Simulation summary

crystal; system; theory; remark; calculated mean energy of the Sn p level in the gap (above the valence band edge) [eV]; calculated bottom of the Sn p level in the gap (above the valence band edge) [eV]; calculated top of the Sn p level in the gap (above the valence band edge) [eV]; filling of the Sn p level in the gap [%]; share on Sn of the Sn p level in the gap [%]
4H-SiC (P63mc) with Sn on 2.08% of the C sites (1.0×10²¹ cm⁻³); periodic array of neutral dopants, site beside 4 Si (hexagonal), at the undoped r2SCAN lattice, site symmetry 3m, no spin-orbit coupling; TASK on r²SCAN geometries; "not checked against measurements; another form is close in energy, and other methods may prefer it; the valence band edge is ill-defined"; 0.70; 0.52; 0.86; 100; 33
Sn-substituted 3C-SiC (F-43m, 1.56% of the C sublattice, dopant concentration 7.6×10²⁰ cm⁻³); periodically repeated neutral dopants, lattice constants fixed at the undoped r2SCAN values, no SOC; DFT (r2SCAN); not checked against measurements; 0.88; 0.48; 1.16; 100; 32